Task: estimate the r2SCAN meta-GGA result for a Ga atom (neighbours O at 1.83, 1.86 and 1.86 Å; H at 1.61 Å; nearest metal Zn at 2.85 Å; 1.61 Å from the defect) at an O vacancy holding one H (charge -1; as H on metal; the missing O was bonded to 1 Ga and 2 Zn; nearest metals Ga at 1.8 Å, Zn at 2.0 Å, Zn at 2.7 Å, Ga at 3.0 Å and Ga at 3.3 Å) in amorphous InGaZnO$_{4}$ generated with a cooling rate of 3 K/ps (remark: such values missed their lab check; a learned potential made the glass; metals trap two of the electrons, and in HSE06 such forms are almost never as stable as charge +1; includes a lasting rearrangement of the glass).
Answer: C_Q (e²qQ/h) of ⁷¹Ga 12.2 MHz and asymmetry parameter η of the electric field gradient tensor 0.19